Computed values

We ran PBEsol on a (100)-oriented film of ZnIn$_8$ (about 10 Å thick ({110} on the underlying cubic axes), with Al for the outermost In) and found that its average nearest-neighbor distance is 2.975 angstrom, its distance between the outermost atomic planes is 7.811 angstrom and its distance from a substituted site to the nearest host atom in the film is 2.850 angstrom.